At the DFT (PBE) level, Os4YB4 (#137) shows a formation enthalpy of -0.28 eV atom⁻¹.
At the DFT (PBE) level, Al2NdSi2 (#164) shows a formation enthalpy of -0.39 eV atom⁻¹.
According to HSEsol, TlRbS (#194) has a formation enthalpy of -0.62 eV atom⁻¹.
According to HSEsol, MgCdS2 (I-42d) has a formation enthalpy of -1.16 eV atom⁻¹.
According to r2SCAN+rVV10, SrIBr (#62) has a formation enthalpy of -2.21 eV atom⁻¹.
At the r2SCAN+rVV10 level, MnNaK3O3I2 (#12) shows a formation enthalpy of -1.77 eV atom⁻¹.
At the r2SCAN meta-GGA level, Ni3Mn2Si (#194) shows a formation enthalpy of -0.44 eV atom⁻¹.
According to r2SCANh, Sr2InNbO6 (P21/c) has a formation enthalpy of -2.91 eV atom⁻¹.